DFT results

Within rev-vdW-DF2, an In substitutional on Pb (In_Pb) in PbSnS₃ (R3m) (+0.8% biaxial strain in the (0001) plane (indexed on the ordered cell), 14.3% In doping) is found to have a lattice constant a of 3.858 Å, a unit cell dimension c of 29.33 Å, an average bond length at the dopant site (3 nearest neighbors) of 2.409 Å and an atomic volume change ΔΩ/Ω0 of 3.103 %.
Within PBE, CoNiAl₂ (P2/m) is found to have a lattice constant a of 4.211 Å, a cell parameter along the b axis of 2.715 Å, a unit cell dimension c of 4.721 Å and a conventional unit-cell parameter β of 112.2 °.